DFT results

Q: What does RPBE give for a (201)-oriented Er2MgCu2 surface in P4/mbm, no. 127?
A: The adsorption energy of atomic nitrogen at the GGA-RPBE level is -1.90 eV.

Q: What does RPBE give for a (101)-oriented HoIrSi surface in Pnma, no. 62?
A: The adsorption energy of atomic nitrogen at the GGA-RPBE level is -0.97 eV.

Q: What does RPBE give for a (001)-oriented ThZrSn surface in I4/mmm, no. 139?
A: The adsorption energy of atomic nitrogen at the GGA-RPBE level is -1.32 eV.

Task: estimate the RPBE result for the (51-1) surface of OsRh6Ir4 in C2/m.
Answer: adsorption energy of atomic nitrogen at the GGA-RPBE level -0.38 eV, adsorption energy of atomic oxygen at the GGA-RPBE level 0.54 eV and RPBE adsorption energy of N relative to that of O -0.92 eV

Q: What does RPBE give for a (001)-oriented EuRu2Ga2B surface in P4/mmm, no. 123?
A: The adsorption energy of atomic nitrogen at the GGA-RPBE level is -0.08 eV.

Q: What does RPBE give for a (001)-oriented CeNiBC surface in P4/nmm, no. 129?
A: The adsorption energy of atomic nitrogen at the GGA-RPBE level is -1.02 eV, the adsorption energy of atomic oxygen at the GGA-RPBE level is -0.72 eV and the RPBE adsorption energy of N relative to that of O is -0.31 eV.

Q: What does RPBE give for the (101) surface of Ba2Ge in Pnma?
A: The adsorption energy of atomic nitrogen at the GGA-RPBE level is -0.43 eV.

Q: What does RPBE give for a (122)-oriented AcRh6GaGe3 surface in Amm2, no. 38?
A: The adsorption energy of atomic nitrogen at the GGA-RPBE level is -0.18 eV and the RPBE adsorption energy of N relative to that of O is 0.04 eV.

Q: What does RPBE give for a (11-1)-oriented Lu2Ru2Al surface in C2/c, no. 15?
A: The adsorption energy of atomic nitrogen at the GGA-RPBE level is -0.92 eV.

Q: What does RPBE give for a (001)-oriented SrNi2Ge2 surface in I4/mmm, no. 139?
A: The adsorption energy of atomic nitrogen at the GGA-RPBE level is 0.09 eV.

Q: What does RPBE give for a (10-10)-oriented SrNi3Zn2 surface in P6/mmm, no. 191?
A: The adsorption energy of atomic nitrogen at the GGA-RPBE level is -0.55 eV.

Task: estimate the RPBE result for a (110)-oriented Mo2AlB2 surface in P4/mbm, no. 127.
Answer: adsorption energy of atomic nitrogen at the GGA-RPBE level -1.76 eV

Q: What does RPBE give for a (101)-oriented Ni3OsP2 surface in P-4m2, no. 115?
A: The adsorption energy of atomic nitrogen at the GGA-RPBE level is -0.19 eV, the adsorption energy of atomic oxygen at the GGA-RPBE level is -0.19 eV and the RPBE adsorption energy of N relative to that of O is 0.01 eV.

Q: What does RPBE give for a (20-21)-oriented LaRh6AlGe3 surface in P-6m2, no. 187?
A: The adsorption energy of atomic nitrogen at the GGA-RPBE level is -0.46 eV, the adsorption energy of atomic oxygen at the GGA-RPBE level is -0.31 eV and the RPBE adsorption energy of N relative to that of O is -0.14 eV.

Task: estimate the RPBE result for a (001)-oriented TiIr2Be2 surface in I4/mmm, no. 139.
Answer: adsorption energy of atomic nitrogen at the GGA-RPBE level -0.32 eV, adsorption energy of atomic oxygen at the GGA-RPBE level -0.54 eV and RPBE adsorption energy of N relative to that of O 0.22 eV

Q: What does RPBE give for a (110)-oriented NiRhIr2 surface in I-4m2, no. 119?
A: The adsorption energy of atomic nitrogen at the GGA-RPBE level is -0.12 eV, the adsorption energy of atomic oxygen at the GGA-RPBE level is 0.22 eV and the RPBE adsorption energy of N relative to that of O is -0.35 eV.